First-principles data

According to HSE06, the (11-20) surface plane of InScS2 (P63/mmc) (3.7 Å film) has a surface energy per unit area of 0.40 J/m^2.

According to r2SCAN, Pd-site Ag in PdPbO2 (Imma) (1 in 8) has an a-axis lattice constant of 5.489 Å, a lattice constant b of 9.551 Å, a cell parameter along the c axis of 4.711 Å, a mean dopant–neighbour distance over the 4 closest atoms of 2.239 Å and a relative change in volume per atom of 1.390 %.

According to PBEsol, Na3Ag3Mn3Te5S (Cm) (close pair) (remark: not the ground state) has a total magnetization of the cell of 30 Bohr magnetons, a largest single-site spin moment (m_max) of 4.307 Bohr magnetons and an energy of the pair relative to the two isolated defects of -0.233 eV.

At the r2SCAN level, S substituting for O (site 4 of 4) in LaBiO4 (P21/c) (1 in 16) shows a ΔE_sub of 2.32 eV.

At the HSEsol level, the (100) surface plane of RhAsP (P21/c) (10.9 Å film) shows a theoretical direct band gap of 0.396 eV.

At the PBEsol level, a (100) slab of RhIr2Fe (about 8 Å thick ({110} on the underlying tetragonal axes)) shows a theoretical band-gap energy of 0.00 eV.

At the r2SCAN level, Sb-site Ge in Tl2ScSbTe4 (P2/m) (1 in 4) shows an a-axis lattice constant of 7.605 Å, a lattice constant b of 4.336 Å, a cell parameter along the c axis of 8.288 Å, a mean dopant–neighbour distance over the 6 closest atoms of 3.001 Å and a relative change in volume per atom of -1.903 %.

At the PBEsol level, Cr-site Pb in TaCrCa2O6 (C2/m) (1 in 4) (remark: not the ground state; doubtful: the moment doesn't fit the electron count, so bands are partly filled on this k-mesh) shows a total magnetization of the cell of 9.098 Bohr magnetons and a largest single-site spin moment (m_max) of 2.436 Bohr magnetons.

According to PBEsol, the (010) surface of CaMg5Sn6 (C2/m) (21.5 Å film) has a density of states within about 0.2 eV of the Fermi energy of 0.465 states/eV per atom.

According to DD-RSH-CAM, a neutral I-site vacancy (3-fold site) in BeRbI3 (C2/m) (30-atom cell) has a theoretical largest eigenvalue gap in the neighborhood of the Fermi level of 3.371 eV, a theoretical energy gap between occupied and unoccupied states of 3.371 eV, a total magnetization of the cell of 1 Bohr magnetons and a largest single-site spin moment (m_max) of 0.213 Bohr magnetons.

At the r2SCAN level, I substituting for Te in Pb4SSe2Te (P2/m) (1 in 4) shows an a-axis lattice constant of 7.628 Å, a lattice constant b of 4.466 Å, a cell parameter along the c axis of 7.618 Å, a mean dopant–neighbour distance over the 6 closest atoms of 3.308 Å and a relative change in volume per atom of 1.316 %.

According to TM, the (110) surface plane of MoZrO4 (I41/amd) (7.0 Å film) has a net magnetic moment μ of 0.33 Bohr magnetons per atom.

At the PET-OMat-S (machine-learned potential) level, Sb-site Mn (site 4 of 4) in Sb4Te3 (C2/m) (1 in 24) (remark: doubtful: it includes the strain energy of another functional's geometry) shows a ΔE_sub of -0.09 eV.

At the PBEsol level, Zr2SrBaO6 (Imm2) (remark: doubtful) shows a harmonic mean of the directional hole effective masses of 2.434 m_e.

In experiments on undoped MgSe (zinc blende, F-43m), the band gap is 4.05 eV (300 K). According to SOGGA, Mg-site vanadium in B1 MgSe (1 in 16) (remark: doubtful) has a theoretical largest eigenvalue gap in the neighborhood of the Fermi level of 1.095 eV.

According to HISS+SOC, a 2D slab of ZnPbTe2 (P3m1) (1 layer) has a theoretical direct band gap of 1.813 eV and a harmonic mean of the directional hole effective masses of 0.768 m_e.

At the mBEEF level, Nb2Ta2Ti (C2/m) shows a density of states within about 0.2 eV of the Fermi energy of 1.486 states/eV per atom.

According to r2SCAN+SOC, the (110) surface plane of In2NAs (Pmc21) (13.5 Å film) has an electron affinity (EA) of 4.67 eV.

According to PBEsol, a neutral Sb-site vacancy in FeVSb (P63/mmc) (36-atom cell) has a density of states within about 0.4 eV of the Fermi energy of 1.199 states/eV per atom, a degree of spin polarisation around E_F of -6.10 %, a total magnetization of the cell of 4.516 Bohr magnetons and a largest single-site spin moment (m_max) of 2.031 Bohr magnetons.

At the r2SCAN+D3(BJ) level, the neutral K self-interstitial in SnSrK2Br6 (R3) (30-atom cell, from the pure elements) (remark: doubtful: it includes the strain energy of another functional's geometry) shows an E_f of -0.52 eV.

According to r2SCAN, the (100) surface plane of Sr3BaSb2O (I4mm) (12.4 Å film) has a surface energy per unit area of 0.81 J/m^2.

According to PBEsol, Ti2Zr2C3N (R-3m) has a V/N of 11.2 Å³ per atom.

At the HISS level, Pb-site Sn in CrPbCs2Cl6 (I4/m) (1 in 4) shows a total magnetization of the cell of 16 Bohr magnetons and a largest single-site spin moment (m_max) of 3.600 Bohr magnetons.

According to PBEsol, the (11-20) surface plane of Sc2PBi (R-3m) (7.6 Å film) has a surface energy per unit area of 1.24 J/m^2.